Relaxed structures from a DFT study of (CH3)2NNH2 adsorbed on Mo(110) precovered with 3.6 PF3 per nm²

They can include metastable forms and reference structures, such as a clean host or a free molecule. Learned potentials proposed many of the starting structures, and made any amorphous part.

A slab (C2F12H8Mo64N2P4), relaxed in rev-vdW-DF2 with the first 32 atoms held:
92
Lattice="10.9074 0 0 -3.6358 10.2836 0 0 0 25" pbc="T T F"
Mo 0 0 6
Mo 2.727 0 6
Mo 5.454 0 6
Mo 8.181 0 6
Mo -0.909 2.571 6
Mo 1.818 2.571 6
Mo 4.545 2.571 6
Mo 7.272 2.571 6
Mo -1.818 5.142 6
Mo 0.909 5.142 6
Mo 3.636 5.142 6
Mo 6.363 5.142 6
Mo -2.727 7.713 6
Mo 0 7.713 6
Mo 2.727 7.713 6
Mo 5.454 7.713 6
Mo 0.909 1.285 8.226
Mo 3.636 1.285 8.226
Mo 6.363 1.285 8.226
Mo 9.089 1.285 8.226
Mo 0 3.856 8.226
Mo 2.727 3.856 8.226
Mo 5.454 3.856 8.226
Mo 8.181 3.856 8.226
Mo -0.909 6.427 8.226
Mo 1.818 6.427 8.226
Mo 4.545 6.427 8.226
Mo 7.272 6.427 8.226
Mo -1.818 8.998 8.226
Mo 0.909 8.998 8.226
Mo 3.636 8.998 8.226
Mo 6.363 8.998 8.226
Mo 8.197 0.013 10.442
Mo 1.802 2.565 10.45
Mo -1.812 5.128 10.422
Mo 0.016 7.736 10.447
Mo 5.436 7.7 10.441
Mo 0.004 0.012 10.46
Mo 2.726 0.001 10.462
Mo 4.533 2.575 10.468
Mo 7.251 2.581 10.478
Mo 9.988 2.585 10.483
Mo 0.912 5.137 10.499
Mo 3.667 5.147 10.459
Mo 6.375 5.131 10.486
Mo -2.726 7.71 10.481
Mo 2.716 7.699 10.459
Mo 1.821 10.278 10.466
Mo 0.932 1.28 12.606
Mo 3.639 1.256 12.59
Mo 6.326 1.252 12.568
Mo 9.046 1.295 12.607
Mo -0.049 3.864 12.646
Mo 1.818 6.431 12.606
Mo 4.587 6.42 12.61
Mo 7.273 6.455 12.583
Mo -1.809 9.007 12.615
Mo 0.889 8.995 12.617
Mo 2.762 3.822 12.663
Mo 8.188 3.838 12.666
Mo 5.45 3.873 12.748
Mo -0.896 6.45 12.663
Mo 3.603 8.955 12.655
Mo 6.409 9.037 12.678
P 6.693 10.12 14.69
N 7.671 3.796 14.858
P 2.022 3.863 14.852
P -1.222 6.959 14.909
P 3.296 8.54 14.935
H 6.436 1.516 14.994
N 6.202 3.631 14.997
F 0.728 0.776 15.069
F 9.29 1.095 15.146
F 0.423 3.684 15.2
H 7.93 4.683 15.313
H 8.147 3.035 15.365
H 5.9 5.675 15.476
F 1.873 8.104 15.538
F -1.222 8.461 15.487
H 4.876 2.128 15.648
C 5.956 2.305 15.604
F 8.266 6.564 15.636
F 4.127 7.418 15.732
F 2.223 5.118 15.821
F 2.491 2.785 15.947
C 5.693 4.688 15.909
H 4.611 4.569 16.01
F 3.552 9.689 16.026
F -0.346 6.355 16.095
F 6.628 9.448 16.135
H 6.392 2.255 16.619
H 6.172 4.597 16.9

A slab (C2F12H8Mo64N2P4), relaxed in rev-vdW-DF2 with the first 32 atoms held:
92
Lattice="10.9074 0 0 -3.6358 10.2836 0 0 0 25" pbc="T T F"
Mo 0 0 6
Mo 2.727 0 6
Mo 5.454 0 6
Mo 8.181 0 6
Mo -0.909 2.571 6
Mo 1.818 2.571 6
Mo 4.545 2.571 6
Mo 7.272 2.571 6
Mo -1.818 5.142 6
Mo 0.909 5.142 6
Mo 3.636 5.142 6
Mo 6.363 5.142 6
Mo -2.727 7.713 6
Mo 0 7.713 6
Mo 2.727 7.713 6
Mo 5.454 7.713 6
Mo 0.909 1.285 8.226
Mo 3.636 1.285 8.226
Mo 6.363 1.285 8.226
Mo 9.089 1.285 8.226
Mo 0 3.856 8.226
Mo 2.727 3.856 8.226
Mo 5.454 3.856 8.226
Mo 8.181 3.856 8.226
Mo -0.909 6.427 8.226
Mo 1.818 6.427 8.226
Mo 4.545 6.427 8.226
Mo 7.272 6.427 8.226
Mo -1.818 8.998 8.226
Mo 0.909 8.998 8.226
Mo 3.636 8.998 8.226
Mo 6.363 8.998 8.226
Mo 2.739 0.019 10.437
Mo 4.532 10.267 10.447
Mo -0.001 0.002 10.479
Mo -0.913 2.592 10.459
Mo 1.806 2.562 10.469
Mo 4.533 2.576 10.47
Mo 7.263 2.578 10.49
Mo -1.808 5.144 10.46
Mo 0.906 5.12 10.452
Mo 6.375 5.133 10.482
Mo 3.654 5.154 10.461
Mo 0.007 7.712 10.486
Mo 2.735 7.73 10.458
Mo 5.457 7.713 10.457
Mo 8.172 7.696 10.451
Mo 1.809 10.28 10.462
Mo 0.911 1.269 12.624
Mo 3.642 1.257 12.601
Mo 6.324 1.267 12.577
Mo -0.062 3.879 12.627
Mo -0.88 6.402 12.621
Mo 4.557 6.413 12.601
Mo 7.264 6.46 12.58
Mo -1.846 8.959 12.641
Mo 0.898 9.022 12.629
Mo 3.645 9 12.598
Mo 6.35 8.999 12.607
Mo 9.038 1.254 12.666
Mo 2.73 3.77 12.697
Mo 8.184 3.848 12.695
Mo 5.435 3.88 12.728
Mo 1.858 6.464 12.658
P 1.762 3.137 14.693
P -2.048 8.006 14.722
P 8.921 0.528 14.862
N 7.522 4.013 14.868
P 2.062 7.073 14.907
N 6.053 3.803 14.991
F 1.286 1.585 15.053
H 6.256 1.686 15.097
F 0.302 3.736 15.195
F -1.084 6.727 15.18
F 7.521 7.137 15.206
H 7.74 4.935 15.273
H 5.626 5.854 15.344
H 8.015 3.302 15.436
F 4.005 10.012 15.444
F 1.407 8.443 15.468
F 3.49 7.31 15.607
F 6.353 9.899 15.635
H 4.729 2.359 15.736
C 5.811 2.512 15.674
C 5.467 4.882 15.826
H 4.392 4.696 15.911
F 8.89 1.649 16.059
F 2.441 3.331 16.145
F 1.5 6.155 16.081
F -1.886 8.748 16.12
H 6.252 2.519 16.687
H 5.927 4.878 16.831

A slab (C2F12H8Mo64N2P4), relaxed in rev-vdW-DF2 with the first 32 atoms held:
92
Lattice="10.9074 0 0 -3.6358 10.2836 0 0 0 25" pbc="T T F"
Mo 0 0 6
Mo 2.727 0 6
Mo 5.454 0 6
Mo 8.181 0 6
Mo -0.909 2.571 6
Mo 1.818 2.571 6
Mo 4.545 2.571 6
Mo 7.272 2.571 6
Mo -1.818 5.142 6
Mo 0.909 5.142 6
Mo 3.636 5.142 6
Mo 6.363 5.142 6
Mo -2.727 7.713 6
Mo 0 7.713 6
Mo 2.727 7.713 6
Mo 5.454 7.713 6
Mo 0.909 1.285 8.226
Mo 3.636 1.285 8.226
Mo 6.363 1.285 8.226
Mo 9.089 1.285 8.226
Mo 0 3.856 8.226
Mo 2.727 3.856 8.226
Mo 5.454 3.856 8.226
Mo 8.181 3.856 8.226
Mo -0.909 6.427 8.226
Mo 1.818 6.427 8.226
Mo 4.545 6.427 8.226
Mo 7.272 6.427 8.226
Mo -1.818 8.998 8.226
Mo 0.909 8.998 8.226
Mo 3.636 8.998 8.226
Mo 6.363 8.998 8.226
Mo 6.351 5.129 10.441
Mo 3.645 5.161 10.448
Mo -2.723 7.727 10.441
Mo -0.016 7.694 10.439
Mo 2.718 0.008 10.497
Mo 5.445 0.028 10.461
Mo 10.893 -0.001 10.475
Mo 1.826 2.545 10.457
Mo -0.878 2.576 10.452
Mo 4.546 2.579 10.46
Mo 7.286 2.563 10.48
Mo 0.915 5.138 10.467
Mo 9.082 5.142 10.476
Mo 2.723 7.719 10.479
Mo 5.462 7.711 10.469
Mo 4.537 10.267 10.461
Mo 6.302 1.318 12.622
Mo 0.031 3.85 12.587
Mo 5.482 3.86 12.595
Mo 8.183 3.863 12.607
Mo -0.9 6.415 12.599
Mo 1.797 6.418 12.612
Mo 4.555 6.441 12.637
Mo 7.279 6.432 12.646
Mo -1.848 8.975 12.575
Mo 3.662 8.982 12.601
Mo 6.36 8.993 12.62
Mo 0.907 1.32 12.741
Mo 3.629 1.272 12.698
Mo 9.118 1.258 12.666
Mo 2.775 3.942 12.658
Mo 0.895 8.986 12.655
P 3.461 4.742 14.716
P 8.335 1.466 14.832
P 1.55 8.626 14.842
N 3.041 1.312 14.866
N 1.582 1.102 14.997
F 4.285 6.155 15.032
P 7.554 6.435 14.971
H -1.733 9.28 14.959
F 6.724 1.395 15.166
H 3.278 2.226 15.271
F 3.123 8.703 15.251
H 3.54 0.6 15.424
H 1.1 3.105 15.504
F 4.516 3.861 15.623
F -1.898 6.644 15.629
H -3.335 9.827 15.594
C -2.262 10.039 15.572
F 8.584 2.766 15.735
F 1.222 7.321 15.694
C 1.023 2.103 15.941
F 7.137 5.199 15.873
F 6.84 7.546 15.885
F 8.731 0.426 15.988
F 2.482 4.964 15.977
H -0.03 1.863 16.114
F 1.112 9.632 16.059
H -1.844 9.982 16.595
H 1.569 2.063 16.9
